Calculated properties

- Sc6As4TeS in C2/m, #12, uniaxial [001] strain of +1%: PET-MAD-S 1.6 (machine-learned potential) average volume per atom 21 Å^3/atom
- Ca2Nb2SnGe in Cmcm, +0.5% uniaxial strain along [010]: SevenNet-l3i5 (machine-learned potential) E(ε) − E(0) 0.123 meV/atom, longitudinal stress in uniaxial tension (+) or compression (−) 0.335 GPa